First-principles data

Crystal & Space group & System & Functional & Remark & Result \\
\hline
hexagonal Ca3Mg3Zn2 & P-62m, No. 189 & - & DFT (PBEsol) & - & K0 29 GPa \\
triclinic As2CdCuHgO8 & P1, No. 1 & - & DFT (PBEsol) & - & CBM effective mass 0.33 mₑ \\
tetragonal CGe3Pb4 & P-4m2, No. 115 & - & HSE12 & - & K0 53 GPa \\
AlB2-type VB2 & P6/mmm & - & DFT (PBEsol) & - & wavenumber of the lowest-lying optical phonon at the Brillouin zone centre (negative if imaginary) 486.7 cm^-1 \\
tetragonal AgPdSr2 & P4/mmm, No. 123 & - & DFT (PBEsol) & - & K0 39 GPa \\
tetragonal InPt2Sc & I-4m2, No. 119 & - & AM05 & - & formation energy -0.86 eV/atom \\
trigonal C4MoNb2W & P3m1, No. 156 & - & PET-OMat-S (machine-learned potential) & - & K0 311 GPa \\
Y3Ge2 & R-3m & - & LDA (VWN) & - & calculated E_gap 0.00 eV \\
hexagonal B2Ba3O12Ti3 & P-62m, No. 189 & - & DSH & - & calculated E_gap 5.09 eV \\
hexagonal Al3Pd2Y & P6/mmm, No. 191 & - & DFT (PBEsol) & - & average volume per atom 17.2 A^3/atom \\
rhombohedral cesium hexafluorobromate & R-3m, No. 166 & +2.25% biaxial strain parallel to (11-20) & DFT (r2SCAN) & - & wavenumber of the lowest-lying optical phonon at the Brillouin zone centre (negative if imaginary) 28.13 cm^-1 \\
rhombohedral Al2GeMgO6 & R3, No. 146 & - & DFT (PBEsol) & - & ΘD (elastic) 834.2 K \\
cubic RhRuZr2 & Fm-3m, No. 225 & - & PET-OMat-S (machine-learned potential) & - & average volume per atom 17.7 A^3/atom \\
hexagonal HfN6Ta2V3 & P-6m2, No. 187 & - & OFR2 & - & average volume per atom 9.7 A^3/atom \\
hexagonal FeInO3 & P6_3/mmc, No. 194 & under 9 GPa pressure & DFT (r2SCAN) & not the ground state & wavenumber of the lowest-lying optical phonon at the Brillouin zone centre (negative if imaginary) 80.10 cm^-1 \\
Ta3CN2 & Amm2 & - & DFT (r2SCAN) & - & electrical resistivity at 300 K 26.1 uOhm cm \\
ZnBi2F8 & C2/m & - & DFT (PBEsol) & - & average volume per atom 14.4 A^3/atom \\
CuSn2GaO4 & C2/m & +1% uniaxial strain along [001] & hybrid DFT (HSE06) & - & calculated lowest direct bandgap 2.444 eV; strain energy 0.721 meV per atom; σ (uniaxial, tension positive) 1.589 GPa \\
NaGeO6I & P312 & -1% biaxial strain in the (0001) plane & DFT (r2SCAN) & - & average volume per atom 12.3 A^3/atom \\
Mg3Zn2Se2Te3 & R3m & +1% biaxial strain in the (10-10) plane & DFT (PBEsol) & without LO-TO splitting & highest-frequency Γ mode without LO–TO splitting 312 cm^-1 \\
cubic CsLiO4Se & F-43m, No. 216 & - & WC & - & average volume per atom 19.8 A^3/atom \\
rhombohedral InO3Sc & R3c, No. 161 & - & DFT (r2SCAN) & - & ρ_calc 5.643 g cm⁻³; mean distance to the closest neighbouring atom 2.077 Å; unit-cell parameter a 5.412 Å; c 14.46 Å; average of the 6 shortest interatomic distances from the In site 2.197 Å \\
trigonal AlGaGe2O8Sr & P3, No. 143 & - & DFT (r2SCAN) & - & maximum zone-centre vibrational frequency of the computational cell 1056 cm^-1 \\
rhombohedral MgSe2Te3Zn4 & R3m, No. 160 & - & hybrid DFT (HSE06) & - & wavenumber of the lowest-lying optical phonon at the Brillouin zone centre (negative if imaginary) 29.44 cm^-1 \\
cubic Ga2MnV & F-43m, No. 216 & - & DFT (r2SCAN) & doubtful: a missing or small moment may come from starting with too little spin, or none & wavenumber of the lowest-lying optical phonon at the Brillouin zone centre (negative if imaginary) 145.2 cm^-1 \\
trigonal AuGaTe2 & P3m1, No. 156 & - & SOGGA11 & - & near-Fermi-level density of states (DOS, window half-width ≈ 0.2 eV) 0.608 states/eV per atom \\
Mg2Zn3S5 & I-4m2 & - & DFT (PBEsol) & - & average volume per atom 20.5 A^3/atom \\
trigonal Al3As6BiGa2 & P3m1, No. 156 & - & PET-OMat-S (machine-learned potential) & - & average volume per atom 25.5 A^3/atom \\
CsMgAs & P4/nmm & - & DFT (PBEsol) & doubtful & average electronic part of the relative permittivity 7.377; κl,avg (300 K) 2.250 W/mK; κL (⊥ c, 300 K) 3.016 W/mK; average κL at 300 K (isotopically pure) 2.285 W/mK; directionally averaged long-wavelength refractive index 2.716 \\
PbGe3Si & Imm2 & +3% uniaxial strain along [010] & WC & - & near-Fermi-level density of states (DOS, window half-width ≈ 0.2 eV) 0.114 states/eV per atom \\
tetragonal AuTi2V & P4_2/mmc, No. 131 & - & OFR2 & - & formation energy -0.28 eV/atom \\
rhombohedral CdMgSSe & R3m, No. 160 & - & DFT (PBEsol) & - & calculated lowest direct bandgap 1.145 eV \\